Simulation summary

When an inhibitor layer of (3-aminopropyl)triethoxysilane (bound by APTES + H* → SiC7H18NO2* + C2H6O) on amorphous HfO2 surface with an OH density of 6.7 nm⁻² (supercell area of 1.19 nm²) is calculated with r²SCAN+rVV10 (remark: this method missed its lab check on layers' densities and losses; one patch of a glass that a learned potential made), the reaction energy per added molecule (from 0 to 0.8 per nm²) is -1.89 eV.